Simulation summary

Within r2SCAN+rVV10, SiHCl3 on pristine cubic (bixbyite) In2O3(111) (coverage 0.56 per nm², intact) (remark: at best metastable, as a reacted form is lower in r2SCAN+rVV10) is found to have an E_def,surf of 0.54 eV, an E(adsorbate in adsorbed geometry) − E(relaxed free adsorbate) of 1.98 eV, an adsorbate-surface interaction energy relative to the deformed fragments of -3.91 eV, a change in nonlocal dispersion energy on adsorption of -0.41 eV, a ΔZPE_ads of 0.02 eV and a maximum harmonic frequency of the adsorbate of 2243 cm-1.
Within r2SCAN+rVV10, SiHMe3 adsorbed on Si(111), with one CH3 on each top Si atom (coverage 0.87 per nm², intact) is found to have an E_def,surf of 0.00 eV, an E(adsorbate in adsorbed geometry) − E(relaxed free adsorbate) of 0.00 eV, an adsorbate-surface interaction energy relative to the deformed fragments of -0.27 eV and a change in nonlocal dispersion energy on adsorption of -0.21 eV.
Within r2SCAN+rVV10, CF2 on fluorine-treated MgO(111), bridging F density 13.1 nm⁻² (coverage 1.09 per nm², intact) is found to have an E_def,surf of 0.00 eV, an E(adsorbate in adsorbed geometry) − E(relaxed free adsorbate) of 0.00 eV, an adsorbate-surface interaction energy relative to the deformed fragments of -0.16 eV, a change in nonlocal dispersion energy on adsorption of -0.10 eV, a ΔZPE_ads of 0.02 eV and a maximum harmonic frequency of the adsorbate of 1212 cm-1.
ZrCl4 on AlN(10-10) with each top-layer Al capped by one F and each top-layer N by one H (coverage 1.08 per nm², intact) was studied in r2SCAN+rVV10, where its E_def,surf equals 0.19 eV, its E(adsorbate in adsorbed geometry) − E(relaxed free adsorbate) equals 0.71 eV, its adsorbate-surface interaction energy relative to the deformed fragments equals -2.30 eV, its change in nonlocal dispersion energy on adsorption equals -0.46 eV, its ΔZPE_ads equals 0.03 eV and its maximum harmonic frequency of the adsorbate equals 408 cm-1.
Within r2SCAN+rVV10, BCl3 on the 2×1 Ge(100) surface, each dimer half SH- and half H-terminated, with the SH ends all on one side of the row (coverage 0.78 per nm², intact) is found to have an E_def,surf of 0.28 eV, an E(adsorbate in adsorbed geometry) − E(relaxed free adsorbate) of 1.14 eV, an adsorbate-surface interaction energy relative to the deformed fragments of -2.04 eV, a change in nonlocal dispersion energy on adsorption of -0.40 eV, a ΔZPE_ads of 0.01 eV and a maximum harmonic frequency of the adsorbate of 771 cm-1.
Within r2SCAN+rVV10, acetic acid adsorbed on α-cristobalite SiO2(101) with 4.9 OCH3 per nm² (coverage 0.61 per nm², intact) (remark: distant slab atoms move, so it may depend on the cell's size) is found to have an E_def,surf of 0.12 eV, an E(adsorbate in adsorbed geometry) − E(relaxed free adsorbate) of 0.03 eV, an adsorbate-surface interaction energy relative to the deformed fragments of -0.77 eV and a change in nonlocal dispersion energy on adsorption of -0.29 eV.
Within r2SCAN+rVV10, MoCl5/fluorinated w-ZnO(10-10) (11.9 F nm⁻²) (coverage 0.75 per nm², intact) (remark: partly dissociated, with a bond stretched by over 18%; the surface is metastable, as it has a lower form; at best metastable, as a reacted form is lower in r2SCAN+rVV10; a bond of the surface opens) is found to have an E_def,surf of 8.79 eV, an E(adsorbate in adsorbed geometry) − E(relaxed free adsorbate) of 2.94 eV, an adsorbate-surface interaction energy relative to the deformed fragments of -14.00 eV, a change in nonlocal dispersion energy on adsorption of -0.66 eV, a ΔZPE_ads of 0.05 eV and a maximum harmonic frequency of the adsorbate of 972 cm-1.
Within r2SCAN+rVV10, Pt(MeCp)Me3 adsorbed on aminated monoclinic HfO2(001), with 3.8 bridging NH2 and 3.8 bridging OH per nm² (coverage 0.95 per nm², intact) (remark: the surface is metastable, as it has a lower form) is found to have an E_def,surf of 0.01 eV, an E(adsorbate in adsorbed geometry) − E(relaxed free adsorbate) of 0.05 eV, an adsorbate-surface interaction energy relative to the deformed fragments of -0.75 eV and a change in nonlocal dispersion energy on adsorption of -0.53 eV.